Computed values

B2 CoHf by r²SCAN → net magnetization 0.48 μB/atom
tetragonal V₄RhAu₃ (space group I4/mmm), lattice fixed to that of Ta₄RhAu₃ by HSE12 → net magnetization 1.26 μB/atom
monoclinic FeTaSe₃ (space group P2₁/m) by HSE06+D3(BJ) (remark: not the ground state) → net magnetization 0.58 μB/atom
cubic manganese aluminum (MnAl) (space group Pm-3m) by HSE → net magnetization 1.84 μB/atom
antiperovskite Co₃MgC (space group Pm-3m) by LDA → net magnetization 0.17 μB/atom
cubic Ce₃GaN (space group Pm-3m) by PBEsol+SOC → net magnetization 0.31 μB/atom
orthorhombic MnLi₅ (space group Cmmm) by r2SCAN+rVV10 (remark: not the ground state) → net magnetization 0.72 μB/atom
orthorhombic FeRuIr₆ (space group Cmmm) by HISS (remark: not the ground state) → net magnetization 0.64 μB/atom